Simulation summary

- ZrO2 (Pca21), Rh on Zr's site: DD-RSH-CAM (remark: the carriers may be the host's own; a charge may not be stable) upper limit of the stable charge-state range 3 e
- cubic scandium sesquioxide, As at an interstitial site (As_{i}): DD-RSH-CAM (remark: a lower state may be missing; a further charge may be stable; this method missed its lab check) upper limit of the stable charge-state range 5 e
- beta-moly disilicide, Co at an interstitial site (Co_{i}): DD-RSH-CAM (remark: a lower state may be missing; this method missed its lab check) upper limit of the stable charge-state range 0.00 e, lower limit of the stable charge states -1 e
- HfZrO4 (P-1), In on Zr's site, an ordered alloy: r²SCAN with HSE06 band edges (remark: this method missed its lab check) upper limit of the stable charge-state range 1 e, lower limit of the stable charge states -1 e
- cassiterite (tin(IV) oxide), Ar at an interstitial site (Ar_{i}): r²SCAN with HSE06 band edges (remark: the carriers may be the host's own; a lower state may be missing; a further charge may be stable) upper limit of the stable charge-state range 2 e, lower limit of the stable charge states 0.00 e
- wurtzite cadmium(II) selenide, substitutional Li impurity at the Cd site (LiCd): HSE (remark: a further charge may be stable; not checked against measurements) upper limit of the stable charge-state range 1 e, lower limit of the stable charge states -1 e
- h-boron nitride, substitutional Ru impurity at the B site (RuB): r²SCAN+rVV10 with HSE06 band edges (remark: a charge may not be stable) upper limit of the stable charge-state range 2 e, lower limit of the stable charge states -3 e
- trigonal lithium metaniobate, Cu at an interstitial site (Cu_{i}): DD-RSH-CAM (remark: a lower state may be missing; the carriers may be the host's own; a charge may not be stable; a further charge may be stable; this method missed its lab check) upper limit of the stable charge-state range 5 e
- an adatom of Si on free-standing monolayer 2H-MoS2: dielectric-dependent range-separated hybrid r²SCAN largest stable q (signed) 2 e, lower limit of the stable charge-state range 0.00 e
- 2H-WSe2 (P63/mmc), interstitial Au: DD-RSH-CAM (remark: a lower state may be missing; this method missed its lab check) upper limit of the stable charge-state range 1 e, lower limit of the stable charge states -1 e
- Ge (germanium), B substitutional (BGe): DD-RSH-CAM (remark: this method missed its lab check) upper limit of the stable charge-state range 0.00 e, lower limit of the stable charge states -1 e
- 4H-carborundum, substitutional Ag impurity at the C site (AgC), 2b site, CN = 4 (Si), d_avg = 1.88 Å: HSE (remark: a further charge may be stable) upper limit of the stable charge-state range 3 e, lower limit of the stable charge states -1 e
- alpha-tin(II) oxide (P4/nmm), Mo at an interstitial site (Mo_{i}): DD-RSH-CAM (remark: a lower state may be missing; this method missed its lab check) upper limit of the stable charge-state range 1 e, lower limit of the stable charge states 0.00 e
- OH on S's site in free-standing monolayer 1T-PtS2: dielectric-dependent range-separated hybrid r²SCAN largest stable q (signed) 1 e, lower limit of the stable charge-state range -1 e
- InAs (indium monoarsenide), Cr at an interstitial site (Cr_{i}): DD-RSH-CAM (remark: a lower state may be missing; a charge may not be stable; a further charge may be stable; this method missed its lab check) upper limit of the stable charge-state range 2 e
- zinc-blende aluminum monophosphide (F-43m), C at an interstitial site (C_{i}): r²SCAN with HSE06 band edges (remark: a lower state may be missing; a charge may not be stable) upper limit of the stable charge-state range 2 e, lower limit of the stable charge states -2 e
- YAG (Y3Al5O12) (Ia-3d), B on Y's site: r²SCAN with HSE06 band edges (remark: a further charge may be stable) upper limit of the stable charge-state range 1 e
- A-type lanthanum sesquioxide, substitutional P impurity at the La site (PLa): HSE (remark: a further charge may be stable) upper limit of the stable charge-state range 2 e, lower limit of the stable charge states 0.00 e
- beta-gallium sesquioxide, substitutional vanadium impurity at the Ga site, Wyckoff position 4i, 6-fold coordinated by O, average bond length 2.00 Å: DD-RSH-CAM (remark: this method missed its lab check) upper limit of the stable charge-state range 2 e
- AlAs (aluminium arsenide), substitutional Ba impurity at the Al site (BaAl): r²SCAN with HSE06 band edges (remark: this method missed its lab check) upper limit of the stable charge-state range 1 e, lower limit of the stable charge states -1 e
- baddeleyite-type hafnium(IV) oxide, substitutional P impurity at the O site (PO), substitutional on Wyckoff letter e (multiplicity 4), CN(Hf) = 3, CN(O) = 1, overall mean neighbour distance 2.19 Å: r²SCAN with HSE06 band edges (remark: a further charge may be stable; this method missed its lab check) upper limit of the stable charge-state range 5 e, lower limit of the stable charge states -1 e
- diamond cubic Si (Fd-3m), Mn on Si's site: DD-RSH-CAM (remark: a charge may not be stable; this method missed its lab check) upper limit of the stable charge-state range 1 e
- B-Nb2O5 (C2/c), Y on Nb's site: DD-RSH-CAM (remark: a further charge may be stable) upper limit of the stable charge-state range 0.00 e, lower limit of the stable charge states -2 e
- InN (indium mononitride), substitutional B impurity at the N site (BN): HSE (remark: this method missed its lab check) upper limit of the stable charge-state range 2 e, lower limit of the stable charge states 0.00 e
- ZnInGaO4 (IGZO) (R3m), K at an interstitial site (K_{i}): r²SCAN with HSE06 band edges (remark: a lower state may be missing) upper limit of the stable charge-state range 1 e, lower limit of the stable charge states 0.00 e
- sinoite (disilicon dinitride oxide), substitutional Mn impurity at the Si site (MnSi): r²SCAN with HSE06 band edges (remark: a further charge may be stable; this method missed its lab check) upper limit of the stable charge-state range 1 e, lower limit of the stable charge states -2 e
- YAl3N4 (Cm), Ni on Y's site, an ordered alloy: DD-RSH-CAM (remark: the carriers may be the host's own; a charge may not be stable; this method missed its lab check) upper limit of the stable charge-state range 4 e
- B4C (tetraboron carbide) (Cm), N at an interstitial site (N_{i}): r²SCAN with HSE06 band edges (remark: a lower state may be missing) upper limit of the stable charge-state range 0.00 e, lower limit of the stable charge states -1 e
- rutile germanium(IV) oxide (P4_2/mnm), Cl at an interstitial site (Cl_{i}): r²SCAN with HSE06 band edges (remark: a lower state may be missing; a further charge may be stable) upper limit of the stable charge-state range 3 e, lower limit of the stable charge states -1 e
- α-Al2O3 (R-3c), interstitial Na: DD-RSH-CAM (remark: a lower state may be missing; a further charge may be stable; this method missed its lab check) upper limit of the stable charge-state range 1 e, lower limit of the stable charge states 0.00 e
- ordered Ge0.25Si0.75 (P-4m2), substitutional Ba impurity at the Ge site (BaGe), atomically ordered alloy: r²SCAN with HSE06 band edges (remark: this method missed its lab check) upper limit of the stable charge-state range 0.00 e, lower limit of the stable charge states -1 e
- wurtzite cadmium monosulfide, Ti at an interstitial site (Ti_{i}): r²SCAN+rVV10 with HSE06 band edges (remark: a lower state may be missing; a further charge may be stable) upper limit of the stable charge-state range 3 e, lower limit of the stable charge states 0.00 e